- trigonal Al2Pt2LaCd in P-3m1: DFT-PBEsol elastic constant C33 119.9 GPa, elastic constant C44 35.61 GPa, Poisson's ratio (Hill average) 0.337, longitudinal speed of sound in a polycrystal 4.058 km/s, transverse speed of sound in a polycrystal 2.012 km/s, elastic Debye temperature 250.1 K
- GaPO4 in I-4, +0.5% uniaxial strain along [110]: DFT-PBEsol energy relative to the unstrained cell 0.005 meV/atom, uniaxial stress, positive in tension 0.178 GPa
- tetragonal CdSr4O5 in I4/mmm: DFT-PBEsol elastic constant C33 188.3 GPa, elastic constant C44 52.66 GPa, Poisson's ratio (Hill average) 0.254, longitudinal speed of sound in a polycrystal 5.553 km/s, transverse speed of sound in a polycrystal 3.189 km/s, elastic Debye temperature 418.2 K
- HfZrTi2N4 in Pmm2: DFT-r2SCAN electron-phonon coupling constant λ 0.403, electrons' mean free path at 300 K 7.519 nm
- monoclinic SnZn2Se3S in Cm: DFT-HSE06 theoretical band gap 2.19 eV
- hexagonal VWC2 in P-6: PET-OMat-S (machine-learned potential) formation energy 0.04 eV/atom
- trigonal diiron silicide (Fe2Si) in P-3m1, +1% biaxial strain in (0001), no Poisson relaxation: SevenNet-l3i5 (machine-learned potential) energy relative to the unstrained cell 3.942 meV/atom, mean in-plane stress, positive in tension 5.729 GPa
- hexagonal BiInTi6 in P-6m2: DFT-HSE06 density of states within about 0.2 eV of the Fermi level 0.846 states/eV per atom